Formula & Case & Theory & Remark & Mixing enthalpy ΔH$_{mix}$ with respect to Hf$_{2}$ZrSe$_{6}$ and Hf$_{2}$ZrS$_{6}$ in the same 2D structure [meV per atom] \\
\hline
ZrHf$_{2}$Se$_{3}$S$_{3}$ & sheet & PBEsol & doubtful: the cell and its end members may not have kept one structure & -0.752 \\